Calculated properties

(101)-oriented alpha-cristobalite SiO2 with 4.9 Q3 Si-OH surface sites per nm², band of the O-H stretch of weakly hydrogen-bonded OH bonded to Si (the lower in wavenumber of 2 such; one mode per cell) at the reacting site before the step O-SiMe3* + AlMe2(OiPr) → O-AlMe(OiPr)* + SiMe4 (earlier: SiMe3(NMe2) binds at O-H and loses NMe2 as HNMe2), 1.6 nm² cell / rev-vdW-DF2 / avg. bond length (stretching bonds) 0.981 Å